compound & space group & case & method & remark & result \\
\hline
Mo & Im$\bar{3}$m, no. 229 & Pb replacing Mo at the peak of the γ-surface path for a 1/2[1$\bar{1}$1] displacement on (110) & r2SCAN meta-GGA & not checked against measurements & segregation energy (on the site nearest the fault plane, negative if bound) -0.973 eV; change in the fault energy per 1% of sites (estimated for a dilute random solution) -40.0 mJ/m² \\
Al at the Mo(110)/Ru(0001) coincidence interface & - & one solute atom per 1.05 nm², matched at 15:16 surface cells, rotated by 24.7°, Ru strained by 3% and 0.9% & r2SCAN meta-GGA & this method missed its lab check; an idealized interface, with no sites tried inside the Ru & Rice-Wang change in the work of separation per solute atom (negative if embrittling) (solute on the Ru fracture surface) 0.15 eV; change in the work of separation per area (solute on the Ru fracture surface) 0.02 J/m² \\
gaseous AgMe & - & - & ωB97M-V//PBE0-D3(BJ) & - & ground-state spin multiplicity 1 \\
gas-phase abstraction from SiH$_{2}$Cl$_{2}$ by atomic chlorine to form SiHCl$_{2}$ and HCl & - & - & r2SCAN-D4//ωB97X-D3(BJ) & - & reaction enthalpy at 298 K -63.9 kJ/mol \\
outward diffusion of C at the Al/Ni-terminated NiAl(110) surface & - & 1.4 C atoms/nm², from its most stable site 2.15 to 4.3 Å deep to that up to 2.15 Å deep & rev-vdW-DF2 & not checked against measurements; a whole plane shifted sideways, so it may depend on the slab's size & overall barrier (without zero-point energy) 0.10 eV; zero-point correction to the barrier -0.04 eV; rate prefactor (300 °C) 8.7e+12 s⁻¹ \\
gas-phase ion-pair formation e⁻ + TeCl(SMe) → Te(SMe)⁺ + Cl⁻ + e⁻ & - & - & ωB97M-V//ωB97X-D3(BJ) & not checked against measurements; a ground state's spin is unsure & thermochemical threshold energy at 0 K 7.23 eV \\
gas-phase reaction Ge(Me-amd)2 + H2O → Ge(OH)(Me-amd) + HMe-amd & - & Me-amd: N,N'-dimethylacetamidinato & r2SCAN-D4//PBE0-D3(BJ) & not checked against measurements; the barrier from the reactants' complex may be much higher & activation enthalpy at 298 K (one step, from separated reactants) 46.4 kJ/mol \\
bare TiN (100) substrate & - & N atom (bonded to 3 C, and to Ti of the surface) of intact adsorbed NEt3, coverage 0.86 per nm² & PBEsol ΔSCF on r2SCAN+rVV10 geometries & its lab check passed, but had no case like this; the hole is probably overscreened in this small cell & core-level N 1s binding energy (from the Fermi level, calibrated to one measured line) 400.97 eV; core-level N 1s binding-energy shift (relative to the substrate's own line) 3.54 eV \\
amorphous In-Ga-Zn oxide (In:Ga:Zn = 10:1:1) & - & H atom (neighbours Zn at 1.83 Å (which has 5 O), In at 2.44 Å (5 O); nearest O at 2.24 and 2.49 Å) with the most spin in its sphere at interstitial H (charge 0; as H on metal; nearest metals Zn at 1.8 Å, In at 2.4 Å, Ga at 2.7 Å, In at 3.0 Å and Ga at 3.1 Å) & LAK on r2SCAN geometries & a learned potential made the glass; this form is never the stable one in HSE06 & net s spin on the atom (in its PAW sphere) 0.267 electrons \\
the gas-phase dissociation guan → (CH3)2CHNCNCH(CH3)2 + NMe2 & - & parent molecule: the neutral radical of the N,N'-diisopropyl-2-dimethylamidoguanidinato ligand & B2GP-PLYP-D3(BJ)//ωB97X-D3(BJ) & not checked against measurements & bond dissociation energy at 0 K 0.56 eV \\
extra H atom at an interstitial site near the amorphous Al$_{2}$O$_{3}$/amorphous SiO$_{2}$ interface & - & 1.5 Å into the amorphous SiO2 from interface 2, bonded to 1 O at charge +1, bonded to 1 Al at charge -1 & TASK & one site in one model; the same calculation in HSE06 missed its lab check & transition level above valence band of amorphous Al2O3 (+1/-1) 3.14 eV \\
amorphous Ga-Zn oxide (Ga:Zn = 1:2) & - & metal with a share of the trapped electrons at interstitial H (charge -1; with two electrons trapped on metals) & HSE06 on r2SCAN geometries & such values missed their lab check; a learned potential made the glass; some sites may ionize in a larger cell; some sites include a lasting rearrangement of the glass; most sites are probably less stable than at charge +1 & size of the quadrupole coupling C_Q of ⁶⁷Zn (mean over 9 sites where that is Zn) 25.6 MHz; size of the quadrupole coupling C_Q of ⁶⁷Zn (lowest of 9 sites where that is Zn) 18.1 MHz; size of the quadrupole coupling C_Q of ⁶⁷Zn (highest of 9 sites where that is Zn) 41.3 MHz; scatter (1σ) of the size of the quadrupole coupling C_Q of ⁶⁷Zn (over 9 sites where that is Zn) 6.8 MHz; size of the quadrupole coupling C_Q of ⁷¹Ga (mean over 5 sites where that is Ga) 21.9 MHz; size of the quadrupole coupling C_Q of ⁷¹Ga (lowest of 5 sites where that is Ga) 18.6 MHz \\